Simulation summary

Within LAK on r²SCAN geometries, an In atom (bonded to 6 O; 2.94 Å from the defect) at interstitial H (charge -1; as H on metal; nearest metals Zn at 1.5 Å, Ga at 2.5 Å, Ga at 2.7 Å, In at 2.9 Å and Ga at 3.0 Å) in a-InGaZnO4 cooled at a rate of 3 × 10¹² K/s (remark: such values missed their lab check, which had only other elements; a learned potential made the glass; usually not the lowest form at this charge; includes a lasting rearrangement of the glass) is found to have a C_Q (e²qQ/h) of ¹¹⁵In of 218 MHz.